Crystal  Space group  Case  Method  Vacuum work function [eV]
hexagonal Sc6NiTe2 (11-20)  P-62m  2 Sc termination above NiTe2  r2SCAN  2.95
Y4PdGa12  Im-3m  (100) surface, ending in half a plane of Ga over PdGa8  r2SCAN  4.34
α-BaAl2Ge2 (100)  -  a half layer of Ba termination above Ge  r2SCAN  2.49
L21 Ni2ZnGe (111)  -  a half layer of Zn termination above Ni  r2SCAN  4.36
rhombohedral HfZrCN (0001)  R3m  a half layer of N termination above Hf  r2SCAN  5.03
rhombohedral AgAl3(BO3)4 (10-11)  R32  O termination above O and Al  r2SCAN  6.89
tetragonal Mg3HfRh4 (101)  P4/mmm  a half layer of Mg termination above 2 Rh  r2SCAN  3.87
Sc2CoIn  P4/mmm  (001) surface, ending in Sc over Co  r2SCAN  3.35
rhombohedral Ca4IrO6 (10-11)  R-3c  Ca termination above 2 O  r2SCAN  3.31
tetragonal BaPtGe3 (001)  I4mm  Ba termination above Ge  r2SCAN  2.06
cubic Cu3Si (100)  Pm-3m  2 Cu termination above CuSi  r2SCAN  4.63
Fe2NiPdN  P4/mmm  (001) surface, ending in Fe2N over NiPd  r2SCAN  4.10
SrSn3Se4  Cmmm  (010) surface, ending in Sn2Se2 over SrSnSe2  r2SCAN+rVV10  4.45
D019 Fe3Sn (10-11)  -  2 Fe termination above Sn  r2SCAN  4.04
trigonal LaAlSi2 (10-12)  P-3m1  Al termination above LaSi2  r2SCAN  3.47
Ti6Bi2As  P-62m  (0001) surface, ending in Ti3Bi2 over Ti3As  r2SCAN  4.04
orthorhombic CoAs2 (001)  Pnnm  CoAs2 termination above CoAs2  r2SCAN  4.79
cubic FeIr3 (110)  Pm-3m  FeIr termination above 2 Ir  r2SCAN  4.80
rhombohedral CaNi3 (0001)  R-3m  Ni termination above Ca  r2SCAN  3.27
orthorhombic ScFe6Ga6 (101)  Immm  ScFe2Ga2 termination above Ga  r2SCAN  4.15
monoclinic Y2MnCoSi2C (20-1)  Cm  Y termination above Co  r2SCAN  2.51
ScPd2In4  P4/mmm  (100) surface, ending in PdIn2 over ScPdIn2  r2SCAN  4.36
monoclinic Ta2Te3 (20-1)  C2/m  Te termination above Te and Te  r2SCAN+rVV10  4.82
tetragonal Ba5InGa2 (112)  I4/mcm  Ba termination above 2 Ba  r2SCAN  2.13
Li2Nd2Ge3  Cmcm  (100) surface, ending in Li2Nd2Ge3 over Li2Nd2Ge3  r2SCAN  3.59
La3CuN3  P4/mmm  (001) surface, ending in LaN over Cu  r2SCAN  3.04
Gd2Cu2Cd  P4/mbm  (201) surface, ending in Cu over Gd  r2SCAN  3.37
monoclinic Y6C2PSe3 (100)  C2/m  YCSe termination above Y  r2SCAN  2.97
B2 MnZn  Pm-3m  (100) surface, ending in Zn over Mn  r2SCAN  4.08
orthorhombic Fe14CoGe (110)  Cmmm  Fe3Ge termination above 4 Fe  r2SCAN  4.26
double perovskite La2CoIrO6 (11-3)  -  O termination above 3 O  r2SCAN  4.59
tetragonal HfIn (001)  P4/mmm  Hf termination above In  r2SCAN  4.34